Simulation summary

At the LDA level, a neutral Al-on-Mo antisite (site 3 of 3) in NbMo3Al2C2 (P3m1) (32-atom cell, from the pure elements) (remark: doubtful: it includes the strain energy of another functional's geometry) shows a defect formation energy of 1.0 eV.
According to r²SCAN, a nanosheet of SSe7Sn2Ti2 (Cm, No. 8) (1-layer) has a work function of 6.0 eV.
At the HSE06 level, a Cl substitutional on Se (site 2 of 9) in a sheet of HfSSe9Sn4 (on 1 of 18 sublattice sites) (remark: doubtful: it includes the strain energy of another functional's geometry) shows a substitution energy of -0.8 eV.
According to r²SCAN, a neutral interstitial H atom in Ir2Ga intermetallic (P2/m, No. 10) (supercell size: 24 atoms) has a largest shift of a host atom of 0.141 Å.
According to GFN1-xTB (tight binding), As substituting for Ge in GeSi7 (R-3m) (under +0.8% of biaxial strain in the (0001) plane ({111} on the underlying cubic axes), 25% As) has a density of states within about 0.4 eV of the Fermi level of 0.698 states/eV per atom.
At the PBEsol+D3(BJ) level, LiMgInO3 (Imm2) (remark: doubtful: it includes the strain energy of another functional's geometry) shows an energy of formation of -2.2 eV/atom.
According to MACE-MPA-0 (machine-learned potential), Mg4Pt5Cu intermetallic (P4/mmm, No. 123) has a bulk modulus of 128 GPa.
According to PBEsol, a (110)-oriented surface of europium chromium oxide (EuCrO4) (I4_1/amd, No. 141) (d_slab = 10.3 Å) has a net moment of 1.2 μB/atom.